DFT results

VASP (LDA) predicts that the Ge junction formed by driving in Ga from a 30 nm, 4×10²⁰ cm⁻³ doped layer into a background of 1×10¹⁶ cm⁻³ P at 850 °C for 0.003 s has an active dopant concentration at the surface of 38.1 10¹⁹ cm⁻³. r2SCAN solubility by mass action in a pair-diffusion simulation predicts that 50 nm of Si with 4×10²⁰ cm⁻³ P on 1×10¹⁷ cm⁻³ B, after 0.0085 s at 1250 °C has an active dopant concentration at the surface of 30.5 10¹⁹ cm⁻³. r2SCAN solubilities by mass action, with pair-diffusion equations predicts that 60 nm As-doped Ge (8×10¹⁹ cm⁻³) on Ga-doped Ge (1×10¹⁷ cm⁻³), annealed at 800 °C for 0.028 s has an active dopant concentration at the surface of 3.18 10¹⁹ cm⁻³. r2SCAN solubility by mass action in a pair-diffusion simulation predicts that a layer of silicon 45 nm thick, doped with 5.3×10²⁰ cm⁻³ phosphorus on a substrate with 1×10¹⁸ cm⁻³ indium and annealed at 1250 °C for 0.001 s has an active dopant concentration at the surface of 32.6 10¹⁹ cm⁻³.